Simulation summary

* Fe3Ti2P2 (R3m): PET-OMat-S (machine-learned potential) elastic constant C44 110.6 GPa, Poisson's ratio ν_H in the Hill approximation 0.274, longitudinal sound velocity v_l (polycrystalline) 7.409 km/s, transverse elastic wave velocity in the polycrystal 4.132 km/s, Debye temperature Θ_D from the average sound velocity 595.9 K
* ordered Ga0.5Al0.5P0.75Sb0.25 (R3m): PBEsol elastic constant C44 35.57 GPa, Poisson's ratio ν_H in the Hill approximation 0.269, Vickers hardness H_V from an empirical formula 5.952 GPa, longitudinal sound velocity v_l (polycrystalline) 5.729 km/s, transverse elastic wave velocity in the polycrystal 3.220 km/s, Debye temperature Θ_D from the average sound velocity 379.1 K
* TaHfBa2O6 (P4/mmm): MACE-MPA-0 (machine-learned potential) elastic constant C44 69.00 GPa, Poisson's ratio ν_H in the Hill approximation 0.282, longitudinal sound velocity v_l (polycrystalline) 5.551 km/s, transverse elastic wave velocity in the polycrystal 3.060 km/s, Debye temperature Θ_D from the average sound velocity 416.1 K
* Co7Ag (P4/mmm): SevenNet-l3i5 (machine-learned potential) elastic constant C44 106.6 GPa, Poisson's ratio ν_H in the Hill approximation 0.327, longitudinal sound velocity v_l (polycrystalline) 5.352 km/s, transverse elastic wave velocity in the polycrystal 2.712 km/s, Debye temperature Θ_D from the average sound velocity 397.7 K
* Au2Ta (P63/mmc): PET-OMat-S (machine-learned potential) elastic constant C44 28.08 GPa, Poisson's ratio ν_H in the Hill approximation 0.390, longitudinal sound velocity v_l (polycrystalline) 3.729 km/s, transverse elastic wave velocity in the polycrystal 1.586 km/s, Debye temperature Θ_D from the average sound velocity 203.9 K
* Zn4SSe2Te (I-42m): PET-OMAD-S (machine-learned potential) elastic constant C44 38.88 GPa, Poisson's ratio ν_H in the Hill approximation 0.305, longitudinal sound velocity v_l (polycrystalline) 4.302 km/s, transverse elastic wave velocity in the polycrystal 2.278 km/s, Debye temperature Θ_D from the average sound velocity 267.3 K
* ordered Ta2W0.5Mo0.5 (P4/mmm): PET-OMat-S (machine-learned potential) elastic constant C44 43.36 GPa, Poisson's ratio ν_H in the Hill approximation 0.381, longitudinal sound velocity v_l (polycrystalline) 4.203 km/s, transverse elastic wave velocity in the polycrystal 1.841 km/s, Debye temperature Θ_D from the average sound velocity 238.8 K
* VTi3C2 (R-3m): MACE-MPA-0 (machine-learned potential) elastic constant C44 34.66 GPa, Poisson's ratio ν_H in the Hill approximation 0.314, longitudinal sound velocity v_l (polycrystalline) 6.835 km/s, transverse elastic wave velocity in the polycrystal 3.557 km/s, Debye temperature Θ_D from the average sound velocity 509.3 K
* Ag2SrO2 (P-3m1): HSE06 elastic constant C44 40.97 GPa, Poisson's ratio ν_H in the Hill approximation 0.328, longitudinal sound velocity v_l (polycrystalline) 4.291 km/s, transverse elastic wave velocity in the polycrystal 2.170 km/s, Debye temperature Θ_D from the average sound velocity 287.4 K
* InPd3 (P63/mmc): PET-MAD-S 1.6 (machine-learned potential) elastic constant C44 36.44 GPa, Poisson's ratio ν_H in the Hill approximation 0.358, longitudinal sound velocity v_l (polycrystalline) 4.135 km/s, transverse elastic wave velocity in the polycrystal 1.946 km/s, Debye temperature Θ_D from the average sound velocity 258.7 K
* Al4V2Hf (I4/mmm): PET-OMAD-S (machine-learned potential) elastic constant C44 79.77 GPa, Poisson's ratio ν_H in the Hill approximation 0.228, longitudinal sound velocity v_l (polycrystalline) 6.238 km/s, transverse elastic wave velocity in the polycrystal 3.702 km/s, Debye temperature Θ_D from the average sound velocity 490.5 K
* Nb4WMo3 (P4/mmm): PET-MAD-S 1.6 (machine-learned potential) elastic constant C44 50.51 GPa, Poisson's ratio ν_H in the Hill approximation 0.324, longitudinal sound velocity v_l (polycrystalline) 4.742 km/s, transverse elastic wave velocity in the polycrystal 2.421 km/s, Debye temperature Θ_D from the average sound velocity 314.6 K
* Mo3Ta3Sb2 (R32): PET-OMat-S (machine-learned potential) elastic constant C44 100.4 GPa, Poisson's ratio ν_H in the Hill approximation 0.288, longitudinal sound velocity v_l (polycrystalline) 5.024 km/s, transverse elastic wave velocity in the polycrystal 2.743 km/s, Debye temperature Θ_D from the average sound velocity 349.9 K
* Ag2SrSnCl6 (R3): PET-MAD-S 1.6 (machine-learned potential) elastic constant C44 7.33 GPa, Poisson's ratio ν_H in the Hill approximation 0.415, longitudinal sound velocity v_l (polycrystalline) 3.132 km/s, transverse elastic wave velocity in the polycrystal 1.195 km/s, Debye temperature Θ_D from the average sound velocity 133.3 K
* HfMoTiN3 (P-3m1): PET-OMAD-S (machine-learned potential) elastic constant C44 165.6 GPa, Poisson's ratio ν_H in the Hill approximation 0.348, longitudinal sound velocity v_l (polycrystalline) 6.231 km/s, transverse elastic wave velocity in the polycrystal 3.011 km/s, Debye temperature Θ_D from the average sound velocity 464.2 K
* Sr2Se3 (I41md): PET-OMat-S (machine-learned potential) elastic constant C44 10.04 GPa, Poisson's ratio ν_H in the Hill approximation 0.317, longitudinal sound velocity v_l (polycrystalline) 3.367 km/s, transverse elastic wave velocity in the polycrystal 1.744 km/s, Debye temperature Θ_D from the average sound velocity 189.4 K
* AuPtCa2N (P4/mmm): SevenNet-l3i5 (machine-learned potential) elastic constant C44 24.29 GPa, Poisson's ratio ν_H in the Hill approximation 0.301, longitudinal sound velocity v_l (polycrystalline) 3.809 km/s, transverse elastic wave velocity in the polycrystal 2.033 km/s, Debye temperature Θ_D from the average sound velocity 249.1 K
* Cu2Ti3 (I4/mmm): EAM (force field) elastic constant C44 74.03 GPa, Poisson's ratio ν_H in the Hill approximation 0.354, longitudinal sound velocity v_l (polycrystalline) 5.123 km/s, transverse elastic wave velocity in the polycrystal 2.432 km/s, Debye temperature Θ_D from the average sound velocity 327.2 K [experimental value: Cu0.4Ti0.6 (alloy, amorphous): Debye temperature 306 K (calorimetric, melt-spun ribbon, from low-temperature T^3 term, pulse calorimetry)]
* SrPdCl6 (R-3m): PBEsol elastic constant C44 14.95 GPa
* WZnMgCaO6 (R3): PET-OMAD-S (machine-learned potential) elastic constant C44 38.88 GPa, highest Γ-point phonon frequency of the simulation cell 774.3 cm⁻¹, ΔH_mix relative to CaZn2WO6 (R3) and CaMg2WO6 (R3) 9.764 meV per atom, Poisson's ratio ν_H in the Hill approximation 0.334, longitudinal sound velocity v_l (polycrystalline) 5.895 km/s, transverse elastic wave velocity in the polycrystal 2.945 km/s
* CsGeH3 (R3m): PET-OMAD-S (machine-learned potential) elastic constant C44 5.41 GPa, Poisson's ratio ν_H in the Hill approximation 0.234, longitudinal sound velocity v_l (polycrystalline) 2.245 km/s, transverse elastic wave velocity in the polycrystal 1.322 km/s, Debye temperature Θ_D from the average sound velocity 163.8 K
* MgIrCuGa (F-43m): HSE12s elastic constant C44 85.88 GPa, Poisson's ratio ν_H in the Hill approximation 0.371
* SnInTi6 (P-6m2): MACE-MPA-0 (machine-learned potential) elastic constant C44 28.63 GPa, Poisson's ratio ν_H in the Hill approximation 0.430, longitudinal sound velocity v_l (polycrystalline) 4.798 km/s, transverse elastic wave velocity in the polycrystal 1.679 km/s, Debye temperature Θ_D from the average sound velocity 216.8 K
* Ta2CO (P4/mmm): HSE06 elastic constant C44 51.87 GPa
* Sr3AsBr3 (Pm-3m): HISS elastic constant C44 14.73 GPa, Poisson's ratio ν_H in the Hill approximation 0.235, longitudinal sound velocity v_l (polycrystalline) 3.905 km/s, transverse elastic wave velocity in the polycrystal 2.299 km/s, Debye temperature Θ_D from the average sound velocity 232.2 K
* NbSi2C3 (P3m1): PET-OMat-S (machine-learned potential) elastic constant C44 70.77 GPa, Poisson's ratio ν_H in the Hill approximation 0.272, longitudinal sound velocity v_l (polycrystalline) 8.723 km/s, transverse elastic wave velocity in the polycrystal 4.884 km/s, Debye temperature Θ_D from the average sound velocity 711.1 K
* W2Sr3O9 (R-3m): MACE-MPA-0+D3(BJ) (machine-learned potential) elastic constant C44 56.13 GPa, highest Γ-point phonon frequency of the simulation cell 889.6 cm⁻¹, Poisson's ratio ν_H in the Hill approximation 0.272, longitudinal sound velocity v_l (polycrystalline) 5.510 km/s, transverse elastic wave velocity in the polycrystal 3.082 km/s, Debye temperature Θ_D from the average sound velocity 432.5 K
* AgNiBa2N (P4/mmm): SevenNet-0 (machine-learned potential) elastic constant C44 8.87 GPa, Poisson's ratio ν_H in the Hill approximation 0.331, longitudinal sound velocity v_l (polycrystalline) 3.327 km/s, transverse elastic wave velocity in the polycrystal 1.673 km/s, Debye temperature Θ_D from the average sound velocity 190.3 K
* ordered PtTe1.5S0.5 (P-3m1): HSE06+D3(BJ) elastic constant C44 52.55 GPa, highest Γ-point phonon frequency of the simulation cell 305.2 cm⁻¹, Poisson's ratio ν_H in the Hill approximation 0.246
* Ti3ZnC (P63/mmc): PET-OMat-S (machine-learned potential) elastic constant C44 51.18 GPa, Poisson's ratio ν_H in the Hill approximation 0.265, longitudinal sound velocity v_l (polycrystalline) 6.241 km/s, transverse elastic wave velocity in the polycrystal 3.530 km/s, Debye temperature Θ_D from the average sound velocity 481.7 K
* TaNaCs2Se4 (I-42m): MACE-MPA-0+D3(BJ) (machine-learned potential) elastic constant C44 6.93 GPa, Poisson's ratio ν_H in the Hill approximation 0.311
* AlNiCuHf (P63mc): MACE-MPA-0 (machine-learned potential) elastic constant C44 64.58 GPa, Poisson's ratio ν_H in the Hill approximation 0.290, longitudinal sound velocity v_l (polycrystalline) 5.089 km/s, transverse elastic wave velocity in the polycrystal 2.765 km/s, Debye temperature Θ_D from the average sound velocity 373.2 K